Relaxed structures from a DFT study of these cases:
- H2 adsorbed on Cu2O(100) with 5.6 bridging OH per nm² (a model of copper's native oxide), carrying the product of O-H* + Mo(MeCp)(CO)2(NO) → O-Mo(CO)2(NO)* + MeCpH
- the reaction Mo(CO)2(NO)* + H2 → MoH(CO)2(NO)* + H* (with that H on an atom that held the fragment) on Cu2O(100) with 5.6 bridging OH per nm² (a model of copper's native oxide), carrying the product of O-H* + Mo(MeCp)(CO)2(NO) → O-Mo(CO)2(NO)* + MeCpH
- the reaction Mo(CO)2(NO)* + H2 → Mo(CO)(NO)(H2)* + CO on Cu2O(100) with 5.6 bridging OH per nm² (a model of copper's native oxide), carrying the product of O-H* + Mo(MeCp)(CO)2(NO) → O-Mo(CO)2(NO)* + MeCpH

They can include metastable forms and reference structures, such as a clean host or a free molecule. Learned potentials proposed many of the starting structures, and made any amorphous part.

A slab (C2Cu64H15MoNO43), relaxed in r2SCAN+rVV10 with the first 56 atoms held:
126
Lattice="11.9648 0 0 0 11.9648 0 0 0 27.5" pbc="T T F"
H 2.984 0.804 6.008
H 8.967 0.816 6.012
H 5.975 3.802 6.002
H 11.955 3.81 6.005
H 2.991 6.791 6.003
H 8.97 6.787 6
H 5.982 9.79 6.003
H 11.963 9.783 6.015
O 5.976 2.989 6.521
O 11.957 2.994 6.521
O 2.989 5.976 6.522
O 8.971 5.975 6.521
O 5.98 8.975 6.521
O 11.962 8.967 6.53
O 2.984 11.954 6.526
O 8.966 11.963 6.525
Cu 1.565 0.014 7.71
Cu 4.402 0.014 7.711
Cu 7.549 0.019 7.711
Cu 10.384 0.017 7.71
Cu 1.411 3.013 7.706
Cu 4.558 3.011 7.706
Cu 7.394 3.013 7.707
Cu 10.54 3.014 7.707
Cu 1.57 6.001 7.706
Cu 4.406 5.999 7.708
Cu 7.552 5.999 7.706
Cu 10.388 6.001 7.708
Cu 1.416 8.988 7.714
Cu 4.563 8.997 7.706
Cu 7.397 8.995 7.708
Cu 10.542 8.988 7.713
O 5.975 0.001 8.656
O 2.984 2.989 8.651
O 8.967 2.991 8.653
O 5.98 5.982 8.652
O 11.962 5.983 8.652
O 2.992 8.972 8.655
O 8.968 8.971 8.656
O 11.957 11.963 8.655
Cu 2.983 1.487 9.713
Cu 5.978 1.505 9.71
Cu 8.969 1.488 9.714
Cu 11.959 1.503 9.708
Cu 2.985 4.491 9.708
Cu 5.98 4.481 9.716
Cu 8.97 4.493 9.71
Cu 11.96 4.482 9.714
Cu 2.989 7.469 9.715
Cu 5.978 7.486 9.708
Cu 8.969 7.469 9.718
Cu 11.961 7.485 9.71
Cu 2.986 10.476 9.71
Cu 5.977 10.463 9.717
Cu 8.969 10.476 9.71
Cu 11.958 10.46 9.715
O 0.016 2.989 10.789
O 5.953 2.99 10.787
O 2.999 5.976 10.79
O 8.953 5.981 10.792
O 6.045 8.97 10.794
O 11.909 8.97 10.788
O 2.973 11.963 10.793
O 8.949 11.96 10.791
Cu 7.447 2.998 11.849
Cu 10.477 2.988 11.844
Cu 1.495 5.929 11.85
Cu 1.48 8.965 11.793
Cu 4.504 8.965 11.8
Cu 1.47 0.029 11.859
Cu 10.436 0.036 11.861
Cu 1.495 2.979 11.883
Cu 4.477 2.982 11.88
Cu 10.447 5.929 11.852
Cu 4.491 5.977 11.873
Cu 7.482 5.991 11.885
Cu 7.489 8.97 11.945
Cu 10.417 8.972 11.857
Cu 7.467 11.948 11.869
Cu 4.47 11.956 11.867
O 2.985 8.959 12.835
O 11.927 0.067 12.924
O 8.962 3.005 12.883
O 11.948 5.869 12.903
O 5.992 5.992 12.947
O 5.977 11.945 12.931
O 2.991 2.976 12.956
O 8.991 8.971 13.022
Cu 2.919 7.397 13.816
Cu 0.106 7.465 13.801
Cu 0.124 10.431 13.807
Cu 2.91 10.52 13.816
Cu 2.929 1.402 13.892
Cu 8.894 1.453 13.853
Cu 5.943 1.558 13.873
Cu 11.903 1.601 13.929
Cu 11.918 4.342 13.92
Cu 5.945 4.415 13.883
Cu 8.987 4.542 13.881
Cu 2.937 4.551 13.893
Cu 5.738 7.556 13.87
Cu 5.742 10.384 13.863
Cu 9.132 7.416 14.012
Cu 9.023 10.521 14.013
O 0.383 8.942 14.801
O 8.76 0.06 15.047
O 5.856 2.983 15.044
O 2.786 5.997 15.023
O 5.436 8.972 15.004
O 2.77 11.921 15.021
O 8.961 5.925 15.095
O 11.794 2.976 15.154
H 6.619 2.98 15.635
H 0.593 2.966 15.743
H 9.687 5.846 15.726
H 3.513 6.03 15.656
H 6.086 8.971 15.721
H 3.492 11.886 15.66
H 9.394 0.159 15.766
Mo 10.767 8.997 16.003
C 8.829 9.008 16.415
O 7.712 8.99 16.724
C 10.847 10.637 17.043
N 10.987 8.033 17.508
O 10.884 11.633 17.629
O 11.157 7.427 18.497

A slab (C2Cu64H17MoNO43), relaxed in r2SCAN+rVV10 with the first 56 atoms held:
128
Lattice="11.9648 0 0 0 11.9648 0 0 0 27.5" pbc="T T F"
H 2.984 0.804 6.008
H 8.967 0.816 6.012
H 5.975 3.802 6.002
H 11.955 3.81 6.005
H 2.991 6.791 6.003
H 8.97 6.787 6
H 5.982 9.79 6.003
H 11.963 9.783 6.015
O 5.976 2.989 6.521
O 11.957 2.994 6.521
O 2.989 5.976 6.522
O 8.971 5.975 6.521
O 5.98 8.975 6.521
O 11.962 8.967 6.53
O 2.984 11.954 6.526
O 8.966 11.963 6.525
Cu 1.565 0.014 7.71
Cu 4.402 0.014 7.711
Cu 7.549 0.019 7.711
Cu 10.384 0.017 7.71
Cu 1.411 3.013 7.706
Cu 4.558 3.011 7.706
Cu 7.394 3.013 7.707
Cu 10.54 3.014 7.707
Cu 1.57 6.001 7.706
Cu 4.406 5.999 7.708
Cu 7.552 5.999 7.706
Cu 10.388 6.001 7.708
Cu 1.416 8.988 7.714
Cu 4.563 8.997 7.706
Cu 7.397 8.995 7.708
Cu 10.542 8.988 7.713
O 5.975 0.001 8.656
O 2.984 2.989 8.651
O 8.967 2.991 8.653
O 5.98 5.982 8.652
O 11.962 5.983 8.652
O 2.992 8.972 8.655
O 8.968 8.971 8.656
O 11.957 11.963 8.655
Cu 2.983 1.487 9.713
Cu 5.978 1.505 9.71
Cu 8.969 1.488 9.714
Cu 11.959 1.503 9.708
Cu 2.985 4.491 9.708
Cu 5.98 4.481 9.716
Cu 8.97 4.493 9.71
Cu 11.96 4.482 9.714
Cu 2.989 7.469 9.715
Cu 5.978 7.486 9.708
Cu 8.969 7.469 9.718
Cu 11.961 7.485 9.71
Cu 2.986 10.476 9.71
Cu 5.977 10.463 9.717
Cu 8.969 10.476 9.71
Cu 11.958 10.46 9.715
O 0.015 2.989 10.789
O 5.956 2.99 10.787
O 2.995 5.976 10.79
O 8.951 5.981 10.792
O 6.041 8.97 10.794
O 11.911 8.97 10.788
O 2.982 11.963 10.792
O 8.95 11.96 10.791
Cu 10.476 2.989 11.846
Cu 1.491 5.928 11.85
Cu 1.481 8.966 11.794
Cu 4.501 8.966 11.802
Cu 1.478 0.031 11.856
Cu 10.441 0.039 11.855
Cu 1.497 2.981 11.882
Cu 4.481 2.983 11.88
Cu 7.449 2.995 11.852
Cu 10.445 5.928 11.852
Cu 4.486 5.976 11.873
Cu 7.478 5.99 11.884
Cu 7.485 8.974 11.943
Cu 10.415 8.972 11.852
Cu 7.472 11.949 11.876
Cu 4.476 11.958 11.872
O 2.985 8.962 12.839
O 11.934 0.076 12.918
O 8.962 3.002 12.887
O 11.944 5.869 12.904
O 5.988 5.988 12.945
O 5.982 11.947 12.938
O 2.994 2.977 12.954
O 8.988 8.977 13.017
Cu 2.91 7.395 13.812
Cu 0.098 7.47 13.793
Cu 0.11 10.44 13.805
Cu 2.903 10.527 13.813
Cu 2.921 1.408 13.896
Cu 8.943 1.45 13.861
Cu 5.952 1.557 13.88
Cu 11.907 1.608 13.927
Cu 11.915 4.344 13.924
Cu 5.953 4.412 13.885
Cu 2.93 4.549 13.895
Cu 8.975 4.543 13.88
Cu 5.744 7.551 13.87
Cu 5.74 10.384 13.864
Cu 9.106 7.42 14.006
Cu 9.072 10.525 14.01
O 0.358 8.948 14.797
O 2.762 5.996 15.018
O 5.446 8.968 15.003
O 2.743 11.925 15.019
O 8.866 0.059 15.064
O 5.871 2.983 15.05
O 8.933 5.931 15.089
O 11.797 2.978 15.159
H 6.636 2.982 15.638
H 9.547 0.151 15.741
H 0.599 2.971 15.744
H 9.652 5.858 15.729
H 3.474 6.037 15.667
H 6.099 8.976 15.717
H 3.447 11.883 15.677
Mo 10.739 8.976 16
H 2.296 8.983 16.443
C 8.807 9.082 16.428
O 7.693 9.128 16.744
H 2.925 8.978 16.844
C 10.934 10.535 17.152
N 10.905 7.902 17.435
O 11.039 11.474 17.816
O 11.038 7.216 18.376

A slab (C2Cu64H17MoNO43), relaxed in r2SCAN+rVV10 with the first 56 atoms held:
128
Lattice="11.9648 0 0 0 11.9648 0 0 0 27.5" pbc="T T F"
H 2.984 0.804 6.008
H 8.967 0.816 6.012
H 5.975 3.802 6.002
H 11.955 3.81 6.005
H 2.991 6.791 6.003
H 8.97 6.787 6
H 5.982 9.79 6.003
H 11.963 9.783 6.015
O 5.976 2.989 6.521
O 11.957 2.994 6.521
O 2.989 5.976 6.522
O 8.971 5.975 6.521
O 5.98 8.975 6.521
O 11.962 8.967 6.53
O 2.984 11.954 6.526
O 8.966 11.963 6.525
Cu 1.565 0.014 7.71
Cu 4.402 0.014 7.711
Cu 7.549 0.019 7.711
Cu 10.384 0.017 7.71
Cu 1.411 3.013 7.706
Cu 4.558 3.011 7.706
Cu 7.394 3.013 7.707
Cu 10.54 3.014 7.707
Cu 1.57 6.001 7.706
Cu 4.406 5.999 7.708
Cu 7.552 5.999 7.706
Cu 10.388 6.001 7.708
Cu 1.416 8.988 7.714
Cu 4.563 8.997 7.706
Cu 7.397 8.995 7.708
Cu 10.542 8.988 7.713
O 5.975 0.001 8.656
O 2.984 2.989 8.651
O 8.967 2.991 8.653
O 5.98 5.982 8.652
O 11.962 5.983 8.652
O 2.992 8.972 8.655
O 8.968 8.971 8.656
O 11.957 11.963 8.655
Cu 2.983 1.487 9.713
Cu 5.978 1.505 9.71
Cu 8.969 1.488 9.714
Cu 11.959 1.503 9.708
Cu 2.985 4.491 9.708
Cu 5.98 4.481 9.716
Cu 8.97 4.493 9.71
Cu 11.96 4.482 9.714
Cu 2.989 7.469 9.715
Cu 5.978 7.486 9.708
Cu 8.969 7.469 9.718
Cu 11.961 7.485 9.71
Cu 2.986 10.476 9.71
Cu 5.977 10.463 9.717
Cu 8.969 10.476 9.71
Cu 11.958 10.46 9.715
O 0.008 2.989 10.789
O 5.949 2.99 10.787
O 2.991 5.976 10.79
O 8.954 5.981 10.792
O 6.032 8.97 10.795
O 11.905 8.97 10.788
O 2.998 11.963 10.792
O 8.964 11.96 10.792
Cu 10.467 2.99 11.843
Cu 1.47 8.965 11.8
Cu 4.492 8.964 11.804
Cu 1.498 0.028 11.859
Cu 10.458 0.034 11.854
Cu 1.488 2.982 11.883
Cu 4.472 2.984 11.879
Cu 7.442 2.988 11.85
Cu 1.488 5.94 11.852
Cu 10.446 5.938 11.857
Cu 4.483 5.974 11.871
Cu 7.479 5.989 11.88
Cu 7.479 8.977 11.941
Cu 10.409 8.972 11.853
Cu 7.49 11.947 11.88
Cu 4.494 11.957 11.869
O 2.975 8.962 12.842
O 11.954 0.072 12.915
O 8.954 2.989 12.886
O 11.945 5.898 12.912
O 5.987 5.985 12.94
O 5.999 11.942 12.939
O 2.984 2.977 12.953
O 8.98 8.979 13.016
Cu 2.909 7.4 13.82
Cu 0.093 7.497 13.808
Cu 0.103 10.446 13.824
Cu 2.927 10.523 13.822
Cu 2.964 1.402 13.89
Cu 8.976 1.439 13.865
Cu 5.957 1.554 13.88
Cu 11.883 1.611 13.91
Cu 5.954 4.409 13.881
Cu 11.897 4.365 13.916
Cu 8.947 4.535 13.872
Cu 2.928 4.551 13.89
Cu 5.745 7.547 13.868
Cu 5.743 10.377 13.858
Cu 9.062 7.414 13.996
Cu 9.108 10.523 14.015
O 0.327 8.966 14.835
O 5.871 2.981 15.047
O 2.778 5.996 15.021
O 5.432 8.964 14.997
O 2.839 11.925 15.03
O 8.946 0.056 15.082
O 11.741 2.987 15.13
O 8.88 5.926 15.077
H 6.634 2.982 15.638
H 3.592 11.887 15.633
H 9.666 0.148 15.718
H 9.586 5.856 15.73
H 3.504 6.029 15.655
H 6.079 8.98 15.718
H 0.516 2.961 15.75
Mo 10.699 8.947 16.026
C 8.773 9.15 16.424
O 7.66 9.257 16.732
H 1.558 1.234 16.824
C 10.951 10.378 17.33
H 1.326 1.607 17.427
N 10.744 7.738 17.357
O 11.083 11.225 18.101
O 10.796 6.94 18.216

A slab (C2Cu64H15MoNO43), relaxed in r2SCAN+rVV10 with the first 56 atoms held:
126
Lattice="11.9648 0 0 0 11.9648 0 0 0 27.5" pbc="T T F"
H 2.984 0.804 6.008
H 8.967 0.816 6.012
H 5.975 3.802 6.002
H 11.955 3.81 6.005
H 2.991 6.791 6.003
H 8.97 6.787 6
H 5.982 9.79 6.003
H 11.963 9.783 6.015
O 5.976 2.989 6.521
O 11.957 2.994 6.521
O 2.989 5.976 6.522
O 8.971 5.975 6.521
O 5.98 8.975 6.521
O 11.962 8.967 6.53
O 2.984 11.954 6.526
O 8.966 11.963 6.525
Cu 1.565 0.014 7.71
Cu 4.402 0.014 7.711
Cu 7.549 0.019 7.711
Cu 10.384 0.017 7.71
Cu 1.411 3.013 7.706
Cu 4.558 3.011 7.706
Cu 7.394 3.013 7.707
Cu 10.54 3.014 7.707
Cu 1.57 6.001 7.706
Cu 4.406 5.999 7.708
Cu 7.552 5.999 7.706
Cu 10.388 6.001 7.708
Cu 1.416 8.988 7.714
Cu 4.563 8.997 7.706
Cu 7.397 8.995 7.708
Cu 10.542 8.988 7.713
O 5.975 0.001 8.656
O 2.984 2.989 8.651
O 8.967 2.991 8.653
O 5.98 5.982 8.652
O 11.962 5.983 8.652
O 2.992 8.972 8.655
O 8.968 8.971 8.656
O 11.957 11.963 8.655
Cu 2.983 1.487 9.713
Cu 5.978 1.505 9.71
Cu 8.969 1.488 9.714
Cu 11.959 1.503 9.708
Cu 2.985 4.491 9.708
Cu 5.98 4.481 9.716
Cu 8.97 4.493 9.71
Cu 11.96 4.482 9.714
Cu 2.989 7.469 9.715
Cu 5.978 7.486 9.708
Cu 8.969 7.469 9.718
Cu 11.961 7.485 9.71
Cu 2.986 10.476 9.71
Cu 5.977 10.463 9.717
Cu 8.969 10.476 9.71
Cu 11.958 10.46 9.715
O 0.014 2.989 10.789
O 5.956 2.99 10.787
O 2.994 5.976 10.79
O 8.952 5.981 10.792
O 6.036 8.97 10.794
O 11.906 8.97 10.788
O 2.991 11.963 10.792
O 8.955 11.96 10.791
Cu 10.475 2.993 11.846
Cu 1.475 8.968 11.796
Cu 4.496 8.966 11.803
Cu 1.488 0.03 11.854
Cu 10.447 0.039 11.854
Cu 1.496 2.983 11.881
Cu 4.48 2.983 11.88
Cu 7.449 2.994 11.851
Cu 1.489 5.934 11.851
Cu 10.444 5.933 11.855
Cu 4.486 5.976 11.872
Cu 7.479 5.99 11.883
Cu 7.481 8.974 11.942
Cu 10.409 8.969 11.851
Cu 7.481 11.946 11.88
Cu 4.486 11.958 11.871
O 2.978 8.964 12.84
O 11.943 0.079 12.913
O 8.961 3.003 12.887
O 11.944 5.883 12.907
O 5.989 5.988 12.944
O 5.991 11.943 12.941
O 2.993 2.978 12.953
O 8.983 8.974 13.017
Cu 2.912 7.401 13.818
Cu 0.095 7.485 13.797
Cu 0.107 10.446 13.807
Cu 2.909 10.525 13.82
Cu 2.932 1.406 13.893
Cu 8.973 1.452 13.862
Cu 5.956 1.555 13.88
Cu 11.92 1.612 13.92
Cu 5.955 4.412 13.883
Cu 11.921 4.355 13.921
Cu 8.963 4.543 13.882
Cu 2.936 4.553 13.89
Cu 5.739 7.55 13.87
Cu 5.73 10.379 13.863
Cu 9.086 7.414 14.005
Cu 9.107 10.524 14.008
O 0.346 8.961 14.809
O 5.875 2.982 15.047
O 2.784 5.998 15.02
O 5.425 8.965 15.002
O 2.773 11.927 15.024
O 8.929 0.061 15.066
O 8.906 5.929 15.092
O 11.813 2.984 15.151
H 6.64 2.982 15.635
H 9.632 0.15 15.721
H 0.617 2.982 15.735
H 9.616 5.856 15.741
H 3.512 6.032 15.652
H 6.075 8.981 15.72
H 3.494 11.892 15.663
Mo 10.719 8.964 16.002
C 8.791 9.145 16.406
O 7.677 9.233 16.717
C 10.963 10.444 17.251
N 10.797 7.791 17.362
O 11.097 11.33 17.977
O 10.871 7.015 18.239

A slab (C2Cu64H17MoNO43), relaxed in r2SCAN+rVV10 with the first 56 atoms held:
128
Lattice="11.9648 0 0 0 11.9648 0 0 0 27.5" pbc="T T F"
H 2.984 0.804 6.008
H 8.967 0.816 6.012
H 5.975 3.802 6.002
H 11.955 3.81 6.005
H 2.991 6.791 6.003
H 8.97 6.787 6
H -0.001 9.783 6.015
H 5.982 9.79 6.003
O 5.976 2.989 6.521
O 11.957 2.994 6.521
O 2.989 5.976 6.522
O 8.971 5.975 6.521
O 5.98 8.975 6.521
O 11.962 8.967 6.53
O 2.984 11.954 6.526
O 8.966 11.963 6.525
Cu 1.565 0.014 7.71
Cu 4.402 0.014 7.711
Cu 7.549 0.019 7.712
Cu 10.384 0.017 7.71
Cu 1.411 3.013 7.706
Cu 4.558 3.011 7.706
Cu 7.394 3.013 7.707
Cu 10.54 3.014 7.707
Cu 1.57 6.001 7.706
Cu 4.406 5.999 7.708
Cu 7.552 5.999 7.706
Cu 10.388 6.001 7.708
Cu 1.416 8.988 7.714
Cu 4.563 8.997 7.706
Cu 7.397 8.995 7.708
Cu 10.542 8.988 7.713
O 5.975 0.001 8.656
O 2.984 2.988 8.651
O 8.967 2.99 8.653
O 5.98 5.982 8.652
O 11.962 5.983 8.652
O 2.992 8.972 8.655
O 8.968 8.971 8.656
O 11.957 11.963 8.655
Cu 2.983 1.487 9.714
Cu 5.978 1.505 9.71
Cu 8.969 1.488 9.714
Cu 11.958 1.503 9.708
Cu 2.985 4.491 9.708
Cu 5.98 4.481 9.716
Cu 8.97 4.493 9.71
Cu 11.96 4.482 9.714
Cu 2.989 7.469 9.715
Cu 5.978 7.486 9.708
Cu 8.969 7.469 9.718
Cu 11.961 7.485 9.71
Cu 2.986 10.476 9.71
Cu 5.977 10.464 9.717
Cu 8.969 10.476 9.71
Cu 11.958 10.46 9.715
O 8.957 -0.001 10.79
O 6.027 2.989 10.792
O 11.963 2.986 10.783
O 2.907 5.977 10.783
O 8.975 5.981 10.794
O 6.077 8.972 10.791
O 11.934 8.968 10.797
O 2.933 11.963 10.791
Cu 7.449 -0.001 11.838
Cu 1.495 2.952 11.849
Cu 4.512 2.973 11.838
Cu 4.43 5.962 11.809
Cu 7.448 5.983 11.819
Cu 1.519 8.968 11.779
Cu 4.54 8.962 11.799
Cu 4.446 11.951 11.84
Cu 7.519 3.033 11.877
Cu 10.496 3.018 11.884
Cu 10.463 5.949 11.87
Cu 1.442 5.993 11.903
Cu 7.534 8.972 11.932
Cu 10.457 8.985 11.881
Cu 1.437 11.919 11.872
Cu 10.421 11.917 11.892
O 3.019 8.934 12.833
O 3.005 2.957 12.895
O 5.935 5.956 12.858
O 5.953 11.953 12.896
O 9.02 3.102 12.964
O 11.922 5.928 12.98
O 9.03 8.969 13.036
O 11.906 11.839 12.959
Cu 2.987 1.381 13.842
Cu 8.723 1.512 13.829
Cu 5.871 1.564 13.848
Cu 0.124 4.3 13.847
Cu 5.846 4.391 13.832
Cu 2.972 4.538 13.835
Cu 3.086 7.361 13.777
Cu 5.863 7.523 13.828
Cu 0.255 10.248 13.828
Cu 3.003 10.501 13.81
Cu 0.085 1.46 13.869
Cu 8.631 4.629 13.916
Cu 5.872 10.382 13.85
Cu 8.638 7.413 13.96
Cu 8.783 10.541 13.959
Cu 11.006 6.548 14.476
H 1.027 8.12 14.757
O 8.387 0.088 14.952
O 0.091 2.885 15.031
O 5.697 2.982 15.028
O 2.883 5.982 14.989
O 8.069 5.985 15.048
O 0.504 8.885 15.038
O 5.666 8.947 14.986
O 2.908 11.913 15.004
H 0.875 2.872 15.592
H 6.438 2.997 15.645
H 3.614 5.974 15.618
H 3.67 11.903 15.596
H 8.938 0.175 15.738
H 6.331 8.927 15.691
H 8.625 6.005 15.839
H 10.682 6.815 15.949
Mo 10.579 8.741 15.981
C 10.751 10.701 16.375
N 8.89 8.745 16.613
O 10.824 11.796 16.728
O 7.782 8.758 17.024
C 11.21 8.412 17.804
O 11.541 8.235 18.888

A slab (C2Cu64H17MoNO43), relaxed in r2SCAN+rVV10 with the first 56 atoms held:
128
Lattice="11.9648 0 0 0 11.9648 0 0 0 27.5" pbc="T T F"
H 2.984 0.804 6.008
H 8.967 0.816 6.012
H 5.975 3.802 6.002
H 11.955 3.81 6.005
H 2.991 6.791 6.003
H 8.97 6.787 6
H 5.982 9.79 6.003
H 11.963 9.783 6.015
O 5.976 2.989 6.521
O 11.957 2.994 6.521
O 2.989 5.976 6.522
O 8.971 5.975 6.521
O 5.98 8.975 6.521
O 11.962 8.967 6.53
O 2.984 11.954 6.526
O 8.966 11.963 6.525
Cu 1.565 0.014 7.71
Cu 4.402 0.014 7.711
Cu 7.549 0.019 7.711
Cu 10.384 0.017 7.71
Cu 1.411 3.013 7.706
Cu 4.558 3.011 7.706
Cu 7.394 3.013 7.707
Cu 10.54 3.014 7.707
Cu 1.57 6.001 7.706
Cu 4.406 5.999 7.708
Cu 7.552 5.999 7.706
Cu 10.388 6.001 7.708
Cu 1.416 8.988 7.714
Cu 4.563 8.997 7.706
Cu 7.397 8.995 7.708
Cu 10.542 8.988 7.713
O 5.975 0.001 8.656
O 2.984 2.989 8.651
O 8.967 2.991 8.653
O 5.98 5.982 8.652
O 11.962 5.983 8.652
O 2.992 8.972 8.655
O 8.968 8.971 8.656
O 11.957 11.963 8.655
Cu 2.983 1.487 9.713
Cu 5.978 1.505 9.71
Cu 8.969 1.488 9.714
Cu 11.959 1.503 9.708
Cu 2.985 4.491 9.708
Cu 5.98 4.481 9.716
Cu 8.97 4.493 9.71
Cu 11.96 4.482 9.714
Cu 2.989 7.469 9.715
Cu 5.978 7.486 9.708
Cu 8.969 7.469 9.718
Cu 11.961 7.485 9.71
Cu 2.986 10.476 9.71
Cu 5.977 10.463 9.717
Cu 8.969 10.476 9.71
Cu 11.958 10.46 9.715
O 0.014 2.989 10.789
O 5.957 2.99 10.787
O 2.995 5.976 10.789
O 8.952 5.981 10.792
O 6.047 8.97 10.794
O 11.914 8.97 10.789
O 2.974 11.963 10.792
O 8.945 11.96 10.791
Cu 10.476 2.989 11.846
Cu 1.491 5.928 11.85
Cu 1.486 8.966 11.793
Cu 4.507 8.966 11.802
Cu 1.47 0.031 11.857
Cu 10.433 0.038 11.858
Cu 1.495 2.98 11.882
Cu 4.48 2.982 11.878
Cu 7.449 2.999 11.852
Cu 10.446 5.929 11.852
Cu 4.486 5.977 11.873
Cu 7.479 5.99 11.883
Cu 7.491 8.972 11.946
Cu 10.421 8.975 11.857
Cu 7.464 11.949 11.872
Cu 4.468 11.956 11.871
O 2.99 8.961 12.837
O 11.926 0.071 12.92
O 8.963 3.007 12.888
O 11.946 5.867 12.905
O 5.988 5.989 12.944
O 5.975 11.947 12.935
O 2.993 2.976 12.952
O 8.994 8.978 13.022
Cu 2.915 7.393 13.808
Cu 0.105 7.464 13.798
Cu 0.121 10.434 13.801
Cu 2.906 10.527 13.81
Cu 2.921 1.407 13.895
Cu 8.889 1.455 13.857
Cu 5.942 1.56 13.876
Cu 11.898 1.603 13.928
Cu 11.913 4.341 13.923
Cu 5.946 4.414 13.885
Cu 2.929 4.547 13.894
Cu 8.978 4.547 13.882
Cu 5.749 7.553 13.871
Cu 5.752 10.384 13.867
Cu 9.122 7.424 14.014
Cu 9.015 10.526 14.014
O 0.376 8.944 14.796
O 5.855 2.985 15.048
O 2.765 5.995 15.016
O 5.465 8.969 15.009
O 2.742 11.924 15.017
O 8.752 0.062 15.053
O 8.945 5.933 15.095
O 11.784 2.974 15.157
H 6.618 2.982 15.639
H 0.582 2.964 15.748
H 9.665 5.854 15.732
H 3.479 6.034 15.664
H 6.124 8.968 15.717
H 3.444 11.883 15.678
H 9.39 0.161 15.769
Mo 10.761 9.001 16.001
C 8.828 9.02 16.434
H 2.373 8.969 16.455
H 3.082 8.966 16.689
O 7.714 9.009 16.756
C 10.855 10.642 17.038
N 10.996 8.042 17.506
O 10.895 11.638 17.624
O 11.172 7.444 18.499

A slab (C2Cu64H17MoNO43), relaxed in r2SCAN+rVV10 with the first 56 atoms held:
128
Lattice="11.9648 0 0 0 11.9648 0 0 0 27.5" pbc="T T F"
H 2.984 0.804 6.008
H 8.967 0.816 6.012
H 5.975 3.802 6.002
H 11.955 3.81 6.005
H 2.991 6.791 6.003
H 8.97 6.787 6
H 5.982 9.79 6.003
H 11.963 9.783 6.015
O 5.976 2.989 6.521
O 11.957 2.994 6.521
O 2.989 5.976 6.522
O 8.971 5.975 6.521
O 5.98 8.975 6.521
O 11.962 8.967 6.53
O 2.984 11.954 6.526
O 8.966 11.963 6.525
Cu 1.565 0.014 7.71
Cu 4.402 0.014 7.711
Cu 7.549 0.019 7.711
Cu 10.384 0.017 7.71
Cu 1.411 3.013 7.706
Cu 4.558 3.011 7.706
Cu 7.394 3.013 7.707
Cu 10.54 3.014 7.707
Cu 1.57 6.001 7.706
Cu 4.406 5.999 7.708
Cu 7.552 5.999 7.706
Cu 10.388 6.001 7.708
Cu 1.416 8.988 7.714
Cu 4.563 8.997 7.706
Cu 7.397 8.995 7.708
Cu 10.542 8.988 7.713
O 5.975 0.001 8.656
O 2.984 2.989 8.651
O 8.967 2.991 8.653
O 5.98 5.982 8.652
O 11.962 5.983 8.652
O 2.992 8.972 8.655
O 8.968 8.971 8.656
O 11.957 11.963 8.655
Cu 2.983 1.487 9.713
Cu 5.978 1.505 9.71
Cu 8.969 1.488 9.714
Cu 11.959 1.503 9.708
Cu 2.985 4.491 9.708
Cu 5.98 4.481 9.716
Cu 8.97 4.493 9.71
Cu 11.96 4.482 9.714
Cu 2.989 7.469 9.715
Cu 5.978 7.486 9.708
Cu 8.969 7.469 9.718
Cu 11.961 7.485 9.71
Cu 2.986 10.476 9.71
Cu 5.977 10.463 9.717
Cu 8.969 10.476 9.71
Cu 11.958 10.46 9.715
O 0.015 2.989 10.789
O 5.956 2.99 10.787
O 2.994 5.976 10.79
O 8.95 5.981 10.792
O 6.042 8.97 10.794
O 11.911 8.97 10.788
O 2.98 11.963 10.792
O 8.949 11.96 10.791
Cu 10.476 2.991 11.846
Cu 1.49 5.928 11.85
Cu 1.482 8.966 11.794
Cu 4.502 8.966 11.802
Cu 1.477 0.03 11.856
Cu 10.439 0.038 11.857
Cu 1.496 2.98 11.883
Cu 4.48 2.982 11.88
Cu 7.449 2.998 11.851
Cu 10.444 5.929 11.852
Cu 4.485 5.976 11.873
Cu 7.478 5.99 11.884
Cu 7.487 8.974 11.944
Cu 10.416 8.974 11.854
Cu 7.471 11.95 11.874
Cu 4.474 11.958 11.871
O 2.986 8.962 12.838
O 11.932 0.073 12.918
O 8.962 3.008 12.887
O 11.944 5.869 12.905
O 5.988 5.988 12.945
O 5.981 11.947 12.936
O 2.994 2.976 12.955
O 8.989 8.98 13.018
Cu 2.91 7.395 13.811
Cu 0.099 7.468 13.796
Cu 0.11 10.437 13.805
Cu 2.902 10.525 13.813
Cu 2.919 1.405 13.896
Cu 8.933 1.455 13.859
Cu 5.948 1.558 13.879
Cu 11.902 1.606 13.925
Cu 11.914 4.344 13.924
Cu 5.95 4.412 13.886
Cu 2.929 4.548 13.894
Cu 8.969 4.548 13.882
Cu 5.744 7.551 13.87
Cu 5.74 10.384 13.863
Cu 9.1 7.423 14.009
Cu 9.059 10.528 14.012
O 0.36 8.946 14.799
O 2.762 5.995 15.017
O 5.445 8.969 15.002
O 2.741 11.924 15.02
O 8.838 0.064 15.06
O 5.864 2.983 15.05
O 8.923 5.935 15.092
O 11.793 2.976 15.157
H 6.629 2.981 15.638
H 9.507 0.159 15.748
H 0.596 2.966 15.742
H 9.641 5.862 15.732
H 3.473 6.036 15.667
H 6.096 8.975 15.718
H 3.446 11.882 15.677
Mo 10.741 8.985 16.002
C 8.809 9.076 16.432
H 2.294 8.952 16.464
O 7.694 9.11 16.747
H 2.893 8.944 16.909
C 10.915 10.568 17.122
N 10.926 7.939 17.454
O 11.008 11.523 17.764
O 11.075 7.273 18.408
